First-principles data

Formula  Symmetry  Method  Volume [Å³ per atom]
La2Cr2O3Se2  I4/mmm  DFT (r2SCAN)  17.5
ZrZn2Al2  Cmmm  DFT (r2SCAN)  16.2